Crystal & Symmetry & Theory & Volume per atom [Å^3/atom] \\
\hline
Fe$_3$Ni & P4/mmm & DFT (r2SCAN) & 11.6 \\
La$_3$Pt$_8$Sn & R3m & DFT (r2SCAN) & 19.8 \\
CaCd$_2$IrO$_6$ & P2$_1$/c & DFT (r2SCAN) & 12.6 \\
Zr$_3$Zn & Pmma & DFT (r2SCAN) & 20.8 \\
MoFe$_2$Ge$_3$ & Pmc2$_1$ & DFT (r2SCAN) & 14.6 \\
AgMg$_4$(AsO$_4$)$_3$ & I-42d & DFT (r2SCAN) & 11.3 \\
Hf$_3$Zr$_3$FeGa$_2$ & P-62m & DFT (r2SCAN) & 19.6 \\
Rb2Cd3SnP4 & Cm & r2SCAN+rVV10 & 26.8 \\
YPdAgAu & F-43m & DFT (r2SCAN) & 19.4 \\
Rb$_2$U$_2$TiS$_6$ & C2/m & r2SCAN+rVV10 & 27.8 \\
Cu$_2$MgCr$_4$S$_8$ & R-3m & DFT (r2SCAN) & 16.8 \\
BaNiSn & Pnma & DFT (r2SCAN) & 28.4 \\
Rb$_2$CuMnBr$_6$ & I4/mmm & r2SCAN+U+rVV10 & 28.7 \\
VCr2Mn & F-43m & DFT (r2SCAN) & 13.1 \\
Na$_2$TlLaF$_8$ & Pmmm & DFT (r2SCAN) & 13.9 \\
Ti5Mn4Sn & P4/mmm & DFT (r2SCAN) & 15.7 \\